Ag2PbO2 (space group C2/c, #15)
functional: r2SCAN+rVV10
shear modulus G: 17 GPa
E: 47 GPa

chalcopyrite AgAlS2
functional: r2SCAN meta-GGA
shear modulus G: 21 GPa
E: 56 GPa

NiMnF6 (space group R-3, #148)
functional: r2SCAN+U
shear modulus G: 40 GPa
E: 89 GPa

Sr23YZr4O32 (space group Cmmm, #65)
functional: r2SCAN meta-GGA
shear modulus G: 58 GPa
E: 143 GPa

TiV2O4 (space group Cmmm, #65)
functional: r2SCAN+rVV10
shear modulus G: 85 GPa
E: 212 GPa

Th2S3-type Ti2O3 (space group Pnma, #62)
functional: r2SCAN meta-GGA
shear modulus G: 162 GPa
E: 403 GPa
observed: Ti2O3 (R-3c): shear modulus 94.5 GPa

AuInSe2 (space group I-42m)
functional: r2SCAN+rVV10
shear modulus G: 9 GPa
E: 24 GPa

Mg5HfPt6 (space group Cmmm)
functional: r2SCAN meta-GGA
shear modulus G: 62 GPa
E: 164 GPa

Mn2HfS6 (space group P-3m1)
functional: r2SCAN+rVV10
shear modulus G: 27 GPa
E: 66 GPa

Ti3FeNi12 (space group P-6m2, #187)
functional: r2SCAN meta-GGA
shear modulus G: 100 GPa
E: 259 GPa

Zr2Mo3Co (space group P63/mmc, #194)
functional: r2SCAN meta-GGA
shear modulus G: 52 GPa
E: 142 GPa

AgReO4 (space group I41/a)
functional: r2SCAN+rVV10
shear modulus G: 16 GPa
E: 44 GPa

antiperovskite Y3AlC
functional: r2SCAN+rVV10
shear modulus G: 71 GPa
E: 166 GPa

Ag2GeSeS2 (space group Cmc21)
functional: r2SCAN meta-GGA
shear modulus G: 14 GPa
E: 38 GPa

AcGaO3 (space group Pm-3m)
functional: r2SCAN meta-GGA
shear modulus G: 113 GPa
E: 283 GPa

LaAsO4 (space group P21/c)
functional: r2SCAN+rVV10
shear modulus G: 65 GPa
E: 165 GPa